Simulation summary

## La3ScSe4O4 (C2, No. 5)
MACE-MPA-0 (machine-learned potential) results
elastic Debye temperature: 282.3 K

## VPd2Cu (P4/mmm, No. 123)
PBEsol results
elastic Debye temperature: 397.7 K